Simulation summary

Ca3RhAs2 (#62); r2SCAN; number of 4d electrons per rhodium atom in filled states: 8.8; occupied Rh 4d band center relative to the Fermi level: -2.04 eV; number of 4s electrons per arsenic atom in filled states: 1.7; occupied As 4s band center relative to the Fermi level: -10.65 eV; number of 4p electrons per arsenic atom in filled states: 4.6; occupied As 4p band center relative to the Fermi level: -2.56 eV